| Compound | Case | Functional | Remark | Result |
|---|---|---|---|---|
| anatase TiO2 | Y_Ti–Y_Ti pair, charge -1, spin 1/2, about C1 symmetry, nucleus: Y with 6 O at 2.09 to 2.37 Å, part of the defect, 2.37 Å from the atom with the most spin | DFT-HSE06 | the isotropic part lacks core polarization | A_iso(⁸⁹Y) 4.12 MHz; anisotropic ⁸⁹Y hyperfine parameter b (A∥ = a + 2b) -0.40 MHz |
| W in place of one Si atom 5.1 Å below the Si/Ti-terminated Ti5Si3(0001) surface | - | RPBE on rescaled rev-vdW-DF2 geometries | the same calculation in rev-vdW-DF2 missed its lab check on pure metals; run without spin, though it may be magnetic | substitution energy of W for Si relative to bulk W and bulk Si 3.13 eV |
| gaseous NbCl5(thf) | name: pentachloro(tetrahydrofuran)niobium | G0W0@ωB97X-D3(BJ)//ωB97X-D3(BJ) | not checked against measurements | vertical ionization energy from occupied level 1 (counted from the HOMO, degenerate levels as one) 10.4 eV; vertical ionization energy from occupied level 2 (counted from the HOMO, degenerate levels as one) 11.0 eV; vertical ionization energy from occupied level 3 (counted from the HOMO, degenerate levels as one) 11.1 eV; vertical ionization energy from occupied level 4 (counted from the HOMO, degenerate levels as one) 11.3 eV; vertical ionization energy from occupied level 5 (counted from the HOMO, degenerate levels as one) 11.5 eV; vertical ionization energy from occupied level 6 (counted from the HOMO, degenerate levels as one) 12.4 eV |
| rutile GeO2 | As_Ge center, charge 0, spin 1/2, about D2h symmetry, nucleus: O with 2 Ge at 1.87 to 1.91 Å and 1 As at 1.93 Å, 1.93 Å from the atom with the most spin, mean of 4 alike | DFT-HSE06 | this charge is never the stable one | ¹⁷O A_iso -109 MHz; ¹⁷O dipolar hyperfine coupling T (A∥ = a_iso + 2T) -15.8 MHz; eQV_zz/h at the ¹⁷O nucleus 8.26 MHz; asymmetry parameter of the electric-field-gradient (EFG) tensor 0.08; spin-up minus spin-down electron count in the atom's Voronoi cell 0.097 electrons; N_s↑ − N_s↓ in the atom's PAW sphere 0.012 electrons |
| GaAs | Cu_Ga–Ga_As pair, in its lowest form at each charge | DFT-HSE06 | the spin is unsure; it may have changed its form | change in defect formation energy at -2% biaxial strain in the (001) plane, most favorable orientation, charge state 0 -83 meV |
| As2Se3 in the amorphous state | one CO2 molecule, at one cell's lowest site, centred 2.96 Å from the nearest atom of the undisturbed glass, closest contact O to As 3.15 Å, at rest | r²SCAN+rVV10 | a learned potential made the glass | highest harmonic frequency of the guest (host atoms fixed) 2380 cm-1; 2nd highest harmonic frequency of the guest (host atoms fixed) 1340 cm-1; harmonic vibrational frequency of the guest's 3rd highest mode with the glass atoms frozen 620 cm-1; 4th largest harmonic wavenumber of the guest species with the host immobilized 590 cm-1; 5th largest harmonic wavenumber of the guest species with the host immobilized 130 cm-1; 6th largest harmonic wavenumber of the guest species with the host immobilized 110 cm-1 |
| amorphous In-Zn-O with In:Zn = 1:5 | hydroxyl's O at interstitial H (charge +1) | r²SCAN with half a core hole | such values missed their lab check; a learned potential made the glass; some sites include a lasting rearrangement of the glass | ⟨ΔE_centroid⟩ (O K-edge XAS, same atom with defect minus without, mean over 27 sites) 1.50 eV; shift of the intensity-weighted mean energy of the oxygen K-edge absorption from the same atom's defect-free value, minimum over 27 sites 1.13 eV; change in centroid energy of an atom's O K-edge absorption on introducing the defect, highest of 27 sites 1.89 eV; 1σ spread in the O K-edge centroid shift across 27 sites 0.22 eV; mean O K-edge XAS centroid shift for the 6 sites bonded to 1 In and 2 Zn, relative to the same atom in the defect-free structure 1.54 eV; per-atom defect-induced shift of the O K-edge centroid, averaged over the 19 O sites coordinated by 3 Zn 1.48 eV |
| polar orthorhombic (Pca21) ZrO2 with Ti on 12.5% of the cation sites | clamped to the polar phase's (111) plane at 0% biaxial strain, in its own lowest orientation, one quasi-random Zr28Ti4O64 cell | DFT-PBEsol | not checked against measurements | shortest cell edge in the pseudocubic setting 4.999 Å; intermediate edge length of the pseudocubic cell 5.041 Å; max(a_pc, b_pc, c_pc) 5.247 Å |